Calculated properties

MnFePd3Ni3 (space group P-4m2), -2% biaxial strain in the (001) plane
functional: PBEsol
out-of-plane strain normal to (001): 2.258 %